Simulation summary

According to r2SCAN, a neutral V vacancy (next to 6 Cr, 2 Ru and 6 V) in V4Cr3Ru (Pmmm) (32-atom cell, from the pure elements) has a formation energy E_f of 4.25 eV.
At the LDA level, the (110) H6IrK2Na surface (Fm-3m) (8.5 Å film) shows an EA of 2.72 eV.
At the PBEsol level, Ge substituting for As (site 4 of 7) in In6Al2As7Sb (P3m1) (3.57% Ge) shows a theoretical energy separation between the highest filled and lowest empty states of 0.000 eV.
At the r2SCAN level, a neutral tungsten-site vacancy (V(W)) (next to 1 Nb and 7 Ta) in NbTa5W6 (Immm) (24-atom cell) shows an average outward movement of the atoms coordinating the defect site of -0.061 Å and a max. displacement of host atoms of 0.066 Å.
At the HSE06 level, Y2ZrRh3 (P-3m1) shows a theoretical Eg of 0.00 eV.
At the r2SCAN level, the (110) Eu2H6Ru surface (Fm-3m) (5.2 Å film) shows a magnetization M of 1.56 μB per atom.
At the r2SCAN level, tantalum at the zirconium position (Ta(Zr)) (site 1 of 2) in HfScZr6 (P-6m2) (1 in 18) shows an a of 6.462 Å, a unit-cell parameter c of 5.102 Å, an average distance from the dopant site to its 12 nearest neighbors of 3.155 Å and a relative change in mean atomic volume of -1.242 %.
According to PBEsol, the (110) AlCuFeTi surface (F-43m) (12.4 Å film) has a work function of 4.40 eV.
At the SG4 level, C13Nb7PTa7V7 (R3) shows a density of electronic states g(E) within roughly 0.4 eV on either side of the Fermi level of 0.485 states/eV per atom.
According to HSE06, the (11-20) face of PbTe (lead monotelluride) (P6_3/mmc) (13.5 Å film) has a theoretical Eg of 0.96 eV. When bulk PbTe (phase not stated) is measured, the band gap is 0.31 eV (300 K, at L point).
At the WC level, CoFeGa2Hf2Ir2 (P-4m2) shows a density of electronic states g(E) within roughly 0.4 eV on either side of the Fermi level of 0.415 states/eV per atom, a spin polarization near EF of -1.24 % and a max. atomic spin moment ms of 0.920 μB.
According to r2SCAN, bismuth at the molybdenum position (Bi(Mo)) in MoP (molybdenum monophosphide) (P3m1) (1 in 18) has an a of 3.283 Å, a unit-cell parameter c of 3.200 Å, an average distance from the dopant site to its 6 nearest neighbors of 2.669 Å and a relative change in mean atomic volume of 3.550 %.
According to WC, a neutral Al-on-Ti antisite in Ti2NbRu6Al3 (C2/m) (24-atom cell) has a density of electronic states g(E) within roughly 0.4 eV on either side of the Fermi level of 0.669 states/eV per atom.
According to PBEsol, the (010) MgSn5Te6 surface (C2/m) (19.8 Å film) has an EA of 4.27 eV.
According to PBEsol+DMFT, Cu3Au-type Pt3Ti has a largest local d moment surviving at long times in the paramagnet of 0.119 μB and a max. d-shell μ_inst of 1.555 μB.
At the mBJ level, cadmium at the mercury position (Cd(Hg)) in HgS3Zn2 (Pmm2) (25% Cd) shows a theoretical max. energy gap near EF of 2.295 eV and a theoretical energy separation between the highest filled and lowest empty states of 2.295 eV.